First-principles data

LDA predicts that rock-salt MgO with 1 Sr for Mg in 16 formula units (stress-free, space group Im-3m, pseudocubic axes a ≤ b ≤ c) (remark: the same calculation in PBEsol on the r2SCAN+rVV10 structure missed its lab check) has an optical dielectric constant along the a axis of 3.24, a high-frequency dielectric constant along b of 3.24 and a c-axis electronic dielectric constant of 3.24.
r2SCAN ΔSCF on r2SCAN+rVV10 geometries gives a C atom (in C13H17Hf; bonded to 3 H and C; one of 2 alike) of the adsorbed product of the step O-H* + Hf(MeCp)2Me(OMe) → O-Hf(MeCp)2Me* + MeOH on α-cristobalite SiO2(101) with 4.9 Q³ silanols/nm² (adsorption density 0.61 nm⁻²) (remark: not checked against measurements; the product may have lower forms) a core-level C 1s binding-energy shift (relative to C bonded to 3 H and C in gaseous Hf(MeCp)2Me(OMe)) of -0.27 eV, an initial-state part of the C 1s shift (relative to C bonded to 3 H and C in gaseous Hf(MeCp)2Me(OMe)) of 0.45 eV and a final-state (screening) part of the C 1s shift (relative to C bonded to 3 H and C in gaseous Hf(MeCp)2Me(OMe)) of -0.72 eV.
r2SCAN+rVV10 predicts that initially clean Ir(111) after adsorption of 5.2 Cl atoms per nm² (0.76 nm² slab cell) (remark: this method missed its lab check on level shifts) has a work function (WF) of 4.92 eV and a work-function difference, modified minus unmodified surface of -0.73 eV.
r2SCAN-D4//ωB97X-D3(BJ) predicts that gaseous CoCp(NH3) (name: ammine(cyclopentadienyl)cobalt) (remark: not checked against measurements; a structure keeps a stray imaginary mode; the ion is at best metastable) has a vertical detachment energy of the anion (weakly bound fragments) of 1.49 eV.
rev-vdW-DF2 gives PF3 adsorbed on Si-terminated NiSi2(111) a length of the F–P bond in the adsorbed state of 1.60 Å.
rev-vdW-DF2 + harmonic transition-state theory gives inward diffusion of H at the Cu(110) surface (1.8 H atoms/nm², from its most stable site on the surface to that up to 2.15 Å deep, no tunneling) a log10 of the rate coefficient in 1/s at 200 °C of 3.3, a log10 of the rate coefficient in 1/s at 300 °C of 5.0 and a log10 of the rate coefficient in 1/s at 400 °C of 6.2.
r2SCAN+rVV10 gives the band of the umbrella of SiH3 bonded to Si (one mode per cell) at the reacting site after the step Si2H6(g) → Si2H5* + H* (at two bonded surface atoms (bare Ge and bare Ge)) on otherwise H-covered Ge(110) (1.4 nm² cell) (remark: not checked against measurements; this method's intensities are noisy on Si and Ge, and weak ones by twofold or more; the product may have lower forms) an IR band intensity per simulation cell (electric field along the surface normal) of 32 km/mol.
r2SCAN with half a core hole predicts that an O atom (of a hydroxyl; neighbours Zn at 1.86 Å (which has 3 O), Zn at 1.96 Å (5 O); H at 0.983 Å; 0.98 Å from the defect) at interstitial H (charge +1; as a hydroxyl; nearest metals Zn at 2.3 Å, Zn at 2.4 Å, Ga at 2.5 Å, Ga at 2.8 Å and In at 3.2 Å) in melt-quenched amorphous InGaZnO4 (quench rate 270 K/ps) (remark: such values missed their lab check; a learned potential made the glass) has an O K-edge NEXAFS onset shift referenced to the same atom without the defect of 1.63 eV and an O K-edge XAS spectral centroid relative to that of the same atom in the absence of the defect of 0.82 eV.
HSE06-D3(BJ)//r2SCAN+rVV10 predicts that the ligand transfer F* + BCl3 → Cl* + BFCl2, which hands Cl to a top Zr atom (originally bonded to 6 F; already with 2 Cl in place of as many F) on (100) face of β-ZrF4 (1.54 nm² slab cell) (remark: not checked against measurements; other bonds change too) has a net reaction energy including product desorption, relative to the separated reactants of -0.41 eV.
PBEsol gives polar orthorhombic (Pca21) Hf0.5Zr0.5O2 with Ga on 3.12% of the cation sites and F on 1.56% of the anion sites (stress-free, one quasi-random Zr16Hf15GaO63F cell) (remark: not checked against measurements) an a lattice parameter of 5.246 Å, a b lattice parameter of 5.030 Å and a c lattice parameter of 5.054 Å.
r2SCAN predicts that polar orthorhombic (Pca21) Hf0.5Zr0.5O2 with Yb on 12.5% of the cation sites and compensating vacancies on 3.12% of the O sites (stress-free, one quasi-random Hf14Zr14Yb4O62 cell, single domain, axis 1 the long one and 3 along the polarization as counted from fluorite) (remark: not checked against measurements) has a piezoelectric tensor element e31 of -0.14 C/m2, a piezoelectric tensor element e32 of -1.06 C/m2, a piezoelectric tensor element e15 of 0.17 C/m2 and a piezoelectric tensor element e24 of 0.72 C/m2.
HISS predicts that a Si dangling bond (backed by two Si and one Ge, a model of the Pb1 centre) near the interface of SiO2 on Si0.75Ge0.25(001) strained to Si (1.0 Å into the Si0.75Ge0.25 from interface 1, total charge +1, reaction: Si-H + H on an anion → bare Si + H2) (remark: one path at one site in one model; the H2 is bound to the site; the same calculation in HSE06 missed its lab check) has a transition state energy (E_TS) with respect to the isolated neutral DB, gaseous H2 and a hole at the Si0.75Ge0.25 valence band edge of 0.31 eV and a final-state energy relative to the isolated neutral dangling bond, gas-phase H2 and a hole at the Si0.75Ge0.25 VBM of 0.15 eV.
r2SCAN+rVV10 gives Sc/Nb co-doped orthorhombic Pbcn HfO2 with 12.5% Sc and 12.5% Nb on the cation sites (zero stress, one Hf24Sc4Nb4O64 special quasirandom structure (SQS)) an effective coordination number of O of 2.9 and a mean bond distance of O to its bonded neighbours of 2.065 Å.
G₀W₀@r2SCAN + r2SCAN relaxation energies gives Pd_i in HfO2 (space group Pca21) (remark: a lower state may be missing; less sure for a partly filled d or f shell; the host's gap may be too narrow; not converged with the cell's size; not checked against measurements) a transition level ε(+1/+2) measured from the VBM of 2.46 eV, a transition level ε(0/+1) measured from the VBM of 2.88 eV and a transition level ε(−2/0) measured from the VBM of 4.93 eV.
rev-vdW-DF2 gives the CH3CH(CH3)NCCHNC(CH)CH3 adsorbate on the Al/Co-terminated CoAl(110) facet (remark: this method missed its lab check; the program warned about an electronic state) an E_form (ref. CH4(g), NH3(g), H2(g)) of 6.40 eV.
r2SCAN on HSE06 geometries gives Vac_O in ZrSiO4 (space group I41/amd) (charge -1, spin 1/2, about Cs symmetry, nucleus: O with 1 Si at 1.63 Å and 2 Zr at 2.14 to 2.26 Å, 3.98 Å from the atom with the most spin, mean of 2 alike) an atomic spin population (Voronoi partitioning) of 0.015 electrons.
RPBE gives Ni at the coincidence interface of Mo(110) with O-terminated α-quartz SiO2(0001) (one solute atom per 1.19 nm², matched at 17:6 surface cells, rotated by 4.7°, SiO2 strained by -0.9% and -4.3%) (remark: not checked against measurements; an idealized interface, with no sites tried inside the SiO2; the partner has distorted) a lowest segregation energy, referenced to a substitutional site in bulk Mo (negative values favour segregation) of -1.18 eV.
r2SCAN predicts that an O atom (bonded to 1 Ga and 2 Zn; 3.75 Å from the defect) at an O vacancy (charge 0; the missing O was bonded to 1 Ga and 2 Zn; nearest metals Zn at 1.4 Å, Ga at 1.5 Å, Zn at 2.2 Å, Ga at 3.2 Å and Ga at 3.5 Å) in amorphous oxide of Ga and Zn in the atomic ratio 1:2 (remark: not checked against measurements; a learned potential made the glass; with the core hole its sign may differ) has a ΔE_B(O 1s, initial state) with respect to the pristine-film O average of -0.53 eV and an initial-state O 1s core-level binding energy shift relative to the same atom in the defect-free structure of -0.08 eV.
RPA+rSE@PBEsol//r2SCAN+rVV10 predicts that HCl on AlN(0001) where each top Al atom carries either NH2 (three in four) or NH3 (one in four) (molecular adsorption, coverage 1.00 nm⁻²) (remark: not checked against measurements; the slab has an unscreened polarization field; at best metastable, as a reacted form is lower in r2SCAN+rVV10) has an adsorption energy E_ads (negative = exothermic) of -0.13 eV.
LC-ωPBE gives a carbon dangling bond back-bonded to three silicon atoms near the interface of Al2O3 with the (0001) face of 4H-SiC (1.0 Å into the 4H-SiC from interface 2, the C face, (000-1), of 4H-SiC against Al2O3, total charge 0, reaction: among the atoms of C• + H2, a step that breaks C-H and Al-H and forms C-H, Al-H and Al-H) (remark: one path at one site in one model; a more direct path may be much lower; the dangling bond's spin starts on another atom; an end point may not be fully relaxed; more than one step, with one saddle converged; the same calculation in HSE06 missed its lab check) a barrier height for the reverse reaction of 0.72 eV.
HSE06 gives an O atom (bonded to 2 Si at 1.61 to 1.68 Å with an angle of 131°; 3.1 Å from the defect's centre; 1.5 Å into the amorphous SiO2 from the interface) at a Si dangling bond (backed by three Si, a centre of the Pb family) (charge -1; 0.7 Å into the Si from the interface) in a stack of SiO2 on Si(001) (model 3) (remark: one small model of the interface) an O IAO charge (ground state) of -0.92 e.
r2SCAN gives P42/nmc HfO2 containing 12.5 cation% Y, 6.25 cation% Ti and compensating vacancies on 3.12% of O sites (zero stress, one Hf26Y4Ti2O62 special quasirandom structure (SQS)) (remark: not checked against measurements; the tetragonal cell is distorted, and is tetragonal only on average) a direction-averaged optical permittivity of 4.70.
r2SCAN + a Boltzmann size-effect model gives Mo3B2 (space group P4/mbm) ((101) single crystal, transport along [010], fully diffuse surface scattering (p = 0)) (remark: not checked against measurements; its bulk resistivity comes from a calculation that missed its lab check) a resistivity of a 5 nm wide square wire at 295 K of 35.3 μΩ cm, a resistivity of a 10 nm wide square wire at 295 K of 26.7 μΩ cm and a resistivity of a 20 nm wide square wire at 295 K of 22.6 μΩ cm.
r2SCAN+rVV10 gives polar orthorhombic (Pca21) Hf0.5Zr0.5O2 (one Hf16Zr16O64 quasi-random supercell as a single-domain (011) film, equibiaxial strain of 0%, Voigt axes set with 1 on the long axis and 3 on the polarization vector counted from the fluorite structure) (remark: not checked against measurements) a C44 of 93 GPa, a C55 of 95 GPa and a C66 of 135 GPa.